## ordered HfSe₁.₅Te₀.₅ (Cm, #8), neutral Se vacancy (site 2 of 6), 36-atom cell, μ_i = μ_i(pure element)
LDA results
remark: doubtful: it includes the strain energy of another functional's geometry
formation enthalpy: 3.51 eV

## La₂Cu₂O₅ (Pbam, #55), (010) face, film thickness 10.4 Å
LDA results
average DOS within approximately ±0.2 eV of the Fermi level: 0.322 states/eV per atom

## MgZnIn4O8 (R3m)
HSE06 results
formation energy per atom: -1.76 eV per atom

## HfPtAl (P-62m)
GGA-PBEsol results
remark: doubtful: the cells may differ in a second way, such as a distortion that only some of them made, so their differences needn't come from the stated change
average DOS within approximately ±0.4 eV of the Fermi level: 0.344 states/eV per atom

## gallium vanadate (GaVO₄) (Pnc2, #30), Si on the Ga site, 25% Si substitution
vdW-DF2 results
total spin magnetic moment of the cell: 0.999 μB
largest on-site spin moment: 0.754 μB

## Ba₂Cu₄AsSb₃ (C222, #21), Pb on the Sb site (4-fold site), substitution level 1/9
PET-OMat-S (machine-learned potential) results
substitution energy E_sub: 0.56 eV

## Cs₂MgCdSb₂ (P4̄m2, #115)
r²SCAN results
cell parameter a: 4.936 Å
c lattice constant: 9.069 Å
ρ: 4.855 g cm⁻³
nearest-neighbor distance averaged over all atoms: 3.249 Å
mean separation ⟨d⟩ between antimony and its 4 closest neighbors: 2.965 Å

## Ir₄NbSn₇ (Fd3̄m, #227), far configuration
r²SCAN results
remark: doubtful
average DOS within approximately ±0.4 eV of the Fermi level: 0.378 states/eV per atom
pair association energy (negative favors association): 0.513 eV

## ZrPd2Au (I4/mmm)
HSE06 results
average DOS within approximately ±0.2 eV of the Fermi level: 0.281 states/eV per atom
mean Fermi velocity ⟨v_F⟩: 6.911 10⁵ m/s

## Ti3NbC2N2 (R3m), S substituting for C (next to 6 Ti), 1 in 8
HSE06 results
average DOS within approximately ±0.4 eV of the Fermi level: 0.263 states/eV per atom

## Ag₂PO₄ (Fddd, #70), (001) face, film thickness 14.8 Å
HSEsol results
calculated VBM–CBM gap: 0.00 eV

## Pd₂AsTe (P6̄m2, #187), (112̄0) face, film thickness 6.0 Å
optB86b-vdW results
average DOS within approximately ±0.2 eV of the Fermi level: 0.517 states/eV per atom

## Ir2CuZn5 (I4/mmm), neutral Cu-on-Zn antisite (next to 4 Ir and 8 Zn), 32-atom cell
vdW-DF-C09 results
average DOS within approximately ±0.4 eV of the Fermi level: 0.320 states/eV per atom

## ZrCuGa (Pnma, #62), (010) face, film thickness 4.1 Å
GAM results
average DOS within approximately ±0.2 eV of the Fermi level: 1.004 states/eV per atom

## Pb₃CdSnTe₅ (Cm, #8)
GGA-PBEsol results
remark: doubtful: it relaxed to a cell whose proportions differ from the given one's by over 8%
harmonic average of the effective mass of holes over crystal directions: 0.173 mₑ
Hill-averaged shear modulus G_H: 20.50 GPa
Young's modulus (Voigt–Reuss–Hill average): 53.76 GPa
C11: 73.67 GPa
C12: 31.85 GPa

## InGa₂BAs₄ (Cm, #8), (010) face, film thickness 7.8 Å
HSE03 results
ionization potential: 5.30 eV

## RuRh₃ (Pm3̄m, #221), neutral Rh vacancy, 32-atom supercell, Rh-rich conditions
HSE06 results
remark: doubtful: it includes the strain energy of another functional's geometry
formation enthalpy: 2.62 eV

## Ca₄MgTe₅ (R3̄m, #166), neutral Ca vacancy (site 2 of 2), 30-atom cell, μ_i = μ_i(pure element)
r²SCAN results
formation enthalpy: 5.74 eV

## KAuCl2 (C2/m), (010) surface, 14.8 Å film
mBEEF results
remark: doubtful: it includes the strain energy of another functional's geometry
E_surf: 0.13 J/m^2

## galena (PbS) (Fm-3m)
r2SCAN50 results
calculated maximum gap around the Fermi energy: 2.657 eV
calculated gap between the highest occupied and lowest unoccupied levels: 2.657 eV
measured: band gap 0.41 eV (direct)

## Li₂CdSiO₄ (Pmn2₁, #31), In on the Si site, substitution level 1/4
PBEsol+D3(BJ) results
remark: doubtful: it includes the strain energy of another functional's geometry
substitution energy E_sub: 7.68 eV

## ZnIn₂SnO₆ (R3, #146), neutral Zn-on-In antisite (site 1 of 2), 40-atom supercell
r²SCAN results
total spin magnetic moment of the cell: 1 μB
largest on-site spin moment: 0.110 μB

## In₄Ga₄As₃Sb₅ (P1, #1), neutral Sb-on-Ga antisite (site 4 of 4), 32-atom supercell
HSE06 results
calculated maximum gap around the Fermi energy: 0.468 eV
calculated gap between the highest occupied and lowest unoccupied levels: 0.468 eV

## Ga₅P₂AsSb₂ (Imm2, #44)
HISS results
calculated minimum vertical band gap: 1.235 eV
harmonic average of the effective mass of holes over crystal directions: 0.160 mₑ